At the r²SCAN level, HfO<sub>2</sub> with an Ir<sub>3</sub>Ni overlayer (remark: a learned potential made the glass) shows a metal work function after separation from the dielectric of 4.875 eV and a W<sub>sep</sub> (unrelaxed) of 1.792 J/m2.

According to r²SCAN, crystalline Zr3Ti on amorphous HfSiO4 with 4.5 O/nm² between them (remark: a learned potential made the glass) has a metal work function after separation from the dielectric of 3.486 eV and a W<sub>sep</sub> (unrelaxed) of 2.637 J/m2.

According to r²SCAN, crystalline V on amorphous Al2O3 with 4.5 O/nm² between them (remark: a learned potential made the glass) has a metal work function after separation from the dielectric of 4.663 eV and a W<sub>sep</sub> (unrelaxed) of 2.415 J/m2.

According to r²SCAN, crystalline CdW on amorphous HfO2 with 7 O/nm² between them (remark: a learned potential made the glass) has a metal work function after separation from the dielectric of 4.930 eV and a W<sub>sep</sub> (unrelaxed) of 1.944 J/m2.

At the r²SCAN level, BiRe on amorphous HfSiO4 (remark: a learned potential made the glass) shows a metal work function after separation from the dielectric of 3.964 eV and a W<sub>sep</sub> (unrelaxed) of 0.117 J/m2.

According to r²SCAN, HfO<sub>2</sub> with a Ru<sub>3</sub>Fe overlayer (remark: a learned potential made the glass) has a metal work function after separation from the dielectric of 4.569 eV and a W<sub>sep</sub> (unrelaxed) of 2.003 J/m2.

According to r²SCAN, Ti3Tl on amorphous Al2O3 (remark: a learned potential made the glass) has a metal work function after separation from the dielectric of 3.703 eV and a W<sub>sep</sub> (unrelaxed) of 1.599 J/m2.

According to r²SCAN, ZrO<sub>2</sub> with a crystalline Pt<sub>3</sub>Ti overlayer, with 4.5 interfacial O atoms per nm² (remark: a learned potential made the glass) has a metal work function after separation from the dielectric of 5.528 eV and a W<sub>sep</sub> (unrelaxed) of 3.822 J/m2.

According to r²SCAN, HfO<sub>2</sub> with a largely disordered RuTl overlayer, with 2 interfacial O atoms per nm² (remark: a learned potential made the glass) has a metal work function after separation from the dielectric of 4.294 eV and a W<sub>sep</sub> (unrelaxed) of 1.334 J/m2.

At the r²SCAN level, largely disordered Zr3La on amorphous HfSiO4 with 4.5 O/nm² between them (remark: a learned potential made the glass) shows a metal work function after separation from the dielectric of 2.804 eV.

At the r²SCAN level, Al<sub>2</sub>O<sub>3</sub> with a crystalline MoW overlayer, with 4.5 interfacial O atoms per nm² (remark: a learned potential made the glass) shows a metal work function after separation from the dielectric of 5.159 eV and a W<sub>sep</sub> (unrelaxed) of 1.946 J/m2.

At the r²SCAN level, HfSiO<sub>4</sub> with a crystalline CuW overlayer, with 7 interfacial O atoms per nm² (remark: a learned potential made the glass) shows a metal work function after separation from the dielectric of 5.407 eV and a W<sub>sep</sub> (unrelaxed) of 1.215 J/m2.

At the r²SCAN level, Al<sub>2</sub>O<sub>3</sub> with a Cd<sub>3</sub>Rh overlayer (remark: a learned potential made the glass) shows a metal work function after separation from the dielectric of 3.767 eV and a W<sub>sep</sub> (unrelaxed) of 0.721 J/m2.

According to r²SCAN, Al<sub>2</sub>O<sub>3</sub> with an In<sub>3</sub>Mo overlayer (remark: a learned potential made the glass) has a metal work function after separation from the dielectric of 4.025 eV and a W<sub>sep</sub> (unrelaxed) of 0.473 J/m2.

At the r²SCAN level, Al<sub>2</sub>O<sub>3</sub> with a Pd overlayer (remark: a learned potential made the glass) shows a metal work function after separation from the dielectric of 4.956 eV and a W<sub>sep</sub> (unrelaxed) of 1.016 J/m2.

At the r²SCAN level, La on amorphous HfO2 (remark: a learned potential made the glass) shows a metal work function after separation from the dielectric of 2.749 eV.

At the r²SCAN level, Al<sub>2</sub>O<sub>3</sub> with a crystalline WZr overlayer, with 4.5 interfacial O atoms per nm² (remark: a learned potential made the glass) shows a metal work function after separation from the dielectric of 3.787 eV and a W<sub>sep</sub> (unrelaxed) of 2.665 J/m2.

At the r²SCAN level, ZrO<sub>2</sub> with a LuRu overlayer (remark: a learned potential made the glass) shows a metal work function after separation from the dielectric of 3.270 eV and a W<sub>sep</sub> (unrelaxed) of 3.935 J/m2.

According to r²SCAN, HfO<sub>2</sub> with a Ru<sub>3</sub>Mn overlayer (remark: a learned potential made the glass) has a metal work function after separation from the dielectric of 4.523 eV and a W<sub>sep</sub> (unrelaxed) of 2.193 J/m2.

At the r²SCAN level, ZrO<sub>2</sub> with a crystalline Nb<sub>3</sub>TaN<sub>4</sub> overlayer, with 4.5 interfacial O atoms per nm² (remark: a learned potential made the glass) shows a metal work function after separation from the dielectric of 6.254 eV.

According to r²SCAN, Al<sub>2</sub>O<sub>3</sub> with a crystalline Hf<sub>3</sub>TiC<sub>4</sub> overlayer, with 2 interfacial O atoms per nm² (remark: a learned potential made the glass) has a metal work function after separation from the dielectric of 4.655 eV and a W<sub>sep</sub> (unrelaxed) of 3.687 J/m2.

According to r²SCAN, Al<sub>2</sub>O<sub>3</sub> with a crystalline Hf<sub>3</sub>TaN<sub>4</sub> overlayer (remark: a learned potential made the glass) has a metal work function after separation from the dielectric of 4.259 eV and a W<sub>sep</sub> (unrelaxed) of 1.065 J/m2.

According to r²SCAN, HfO<sub>2</sub> with a Sb overlayer (remark: a learned potential made the glass) has a metal work function after separation from the dielectric of 4.382 eV and a W<sub>sep</sub> (unrelaxed) of 0.334 J/m2.

At the r²SCAN level, Al<sub>2</sub>O<sub>3</sub> with a TiV overlayer (remark: a learned potential made the glass) shows a metal work function after separation from the dielectric of 3.632 eV and a W<sub>sep</sub> (unrelaxed) of 3.678 J/m2.